Computed values

Formula, Case, Method, Remark, Magnetic moment within the Cl's atomic spheres (at 10.36 fs) [μB], Magnetic moment within the Cl's atomic spheres (at 22.76 fs) [μB], Magnetic moment within the Cl's atomic spheres (at 37.51 fs) [μB], Magnetic moment within the Cl's atomic spheres (at 54.27 fs) [μB], Magnetic moment within the Cl's atomic spheres (at 71.11 fs) [μB], Magnetic moment within the Cl's atomic spheres (at 93.56 fs) [μB]
"GaN(0001), with three Cl for every four top Ga atoms", "recoil ejection of Cl from the surface, kick along the outward normal to the Cl atom, which has 2 Cl-Ga bonds to the surface and lies 0.24 Å below the highest atom, 1.05 nm² cell at 0 K, one trajectory after a recoil of 4.682 eV", r2SCAN molecular dynamics, the fragment may still share charge with the slab where its flight was stopped, 0.00, 0.00, 0.00, 0.00, 0.26, 0.33